| compound | space group | system | expt. | theory | remark | result |
|---|---|---|---|---|---|---|
| rhombohedral Bi₂FeAlO₆ | R3 | - | - | DFT (PBEsol) | not the ground state; doubtful | hole mass (harmonic mean over directions) 3.341 m_e |
| LuIn2GaO6 | P-6m2 | - | - | DFT (PBE) | doubtful | hole mass (harmonic mean over directions) 1.893 m_e |
| monoclinic InGaAsP | Cm | ε_biax = -1% in the (010) plane | - | DFT (PBEsol) | doubtful: the gap is so narrow that the bands may be inverted | hole mass (harmonic mean over directions) 0.078 m_e |
| monoclinic Mg₂GaAl₃O₈ | C2/m | ε_biax = -1.6% in the (100) plane | - | DFT-LDA | doubtful | hole mass (harmonic mean over directions) 1.672 m_e |
| wurtzite aluminum antimonide | - | ε_biax = +1% in the (112̄0) plane | unstrained AlSb (F-43m): hole mass = 0.4 m_e | DFT (PBE) | - | hole mass (harmonic mean over directions) 0.184 m_e; energy relative to the unstrained cell 1.895 meV/atom; mean in-plane stress, positive in tension 1.022 GPa |
| Sr2HfZrO6 | Fm-3m | - | - | DFT (PBE) | doubtful | hole mass (harmonic mean over directions) 1.289 m_e |
| Pb3Zr2TiO9 | Amm2 | - | - | DFT (PBE) | - | hole mass (harmonic mean over directions) 0.588 m_e |
| trigonal ordered Cd₀.₅Zn₀.₅Te | P3m1 | ε_biax = +1.5% in the (0001) plane | - | WC | - | hole mass (harmonic mean over directions) 0.139 m_e |
| trigonal ordered ZrS₁.₆Se₀.₄ | P3̄m1 | - | - | DFT (PBEsol) | doubtful: the gap is so narrow that the bands may be inverted | hole mass (harmonic mean over directions) 0.294 m_e |
| trigonal Ga₂Al₃BN₆ | P3m1 | - | - | r2SCAN meta-GGA | - | hole mass (harmonic mean over directions) 0.678 m_e |
| ZnAl2O4 spinel | Fd-3m | +1.2% biaxial strain in the (001) plane | - | rSCAN | doubtful | hole mass (harmonic mean over directions) 0.943 m_e |
| rhombohedral KLiBi₂O₆ | R32 | at the lattice parameters of KLiNb₂O₆ | - | DFT (PBE) | doubtful | hole mass (harmonic mean over directions) 3.256 m_e |
| monoclinic GaAl₅N₃P₃ | Cm | ε_biax = -1% in the (001) plane | - | DFT (PBEsol) | - | hole mass (harmonic mean over directions) 0.431 m_e; energy relative to the unstrained cell 1.546 meV/atom; mean in-plane stress, positive in tension -1.588 GPa |
| chalcopyrite MgSiP2 | I-42d | +3% biaxial strain in the (001) plane, other dimensions held | - | DFT (PBE) | - | hole mass (harmonic mean over directions) 0.326 m_e; energy relative to the unstrained cell 18.72 meV/atom; mean in-plane stress, positive in tension 4.472 GPa |
| tetragonal SrAl₂ZrO₆ | P4/mmm | at 6 GPa | - | r2SCAN+D3(BJ) | - | hole mass (harmonic mean over directions) 0.802 m_e |
| cotunnite (lead chloride) | Pnma | ε_biax = +4.5% in the (001) plane | - | DFT (PBE) | - | hole mass (harmonic mean over directions) 2.664 m_e |